| Compound | Case | Functional | Remark | Result |
|---|---|---|---|---|
| cubic zinc-blende Al₀.₈₃Sc₀.₁₇N with 4.17% of the cations substituted by In | fully relaxed, single Al₃₈Sc₈In₂N₄₈ SQS | r²SCAN | not checked against measurements | lattice constant a 4.479 Å |
| Ir(111) with a quarter monolayer of O adsorbed at fcc hollows in a (2×2) pattern | surface O atom (bonded to N of the adsorbate; 1.9 Å above the adsorbate-free surface's top heavy atom) beside reacted NF3 (split into NO (with O from the slab, with no bond to the surface) and 3 × F (on Ir)), areal coverage of 0.98 per square nanometer | r²SCAN ΔSCF on r²SCAN+rVV10 geometries | its lab check passed, but had no case like this; other products may be lower | core-level O 1s binding energy (from the Fermi level, calibrated to one measured line) 534.19 eV |